Computed values

| Crystal | Symmetry | System | Theory | Remark | Transverse orbital magnetoresistance Δρ/ρ at Bλ = 100 T nm (averaged over three axes) [%] | Transverse orbital magnetoresistance Δρ/ρ at Bλ = 1000 T nm (averaged over three axes) [%] | Orbital contribution to the longitudinal magnetoresistance at Bλ = 100 T nm, averaged over x, y and z [%] | Orbital contribution to the longitudinal magnetoresistance at Bλ = 1000 T nm, averaged over x, y and z [%] |
|---|---|---|---|---|---|---|---|---|
| tetragonal Ca₅Ge₃ | I4/mcm | r²SCAN geometry | r²SCAN + SOC + Boltzmann transport with a constant mean free path | not checked against measurements; the structure isn't fully relaxed; its Fermi surface is small, so slight doping could change this greatly | 2.3 | 110 | 0.46 | 6.7 |
| Zr5Sn3Si | P63/mcm | r2SCAN structure | PBEsol + Boltzmann transport with a constant mean free path | not checked against measurements | 4.0 | 79 | 2.0 | 26 |
| orthorhombic Sr₂Rh₅B₄ | Fmmm | r2SCAN-relaxed structure, a < b < c | PBEsol + Boltzmann transport with a constant mean free path | not checked against measurements | 1.6 | 42 | 0.69 | 17 |
| TiReSi | P-62m | r2SCAN structure | PBEsol + Boltzmann transport with a constant mean free path | not checked against measurements | 1.0 | 38 | 0.65 | 16 |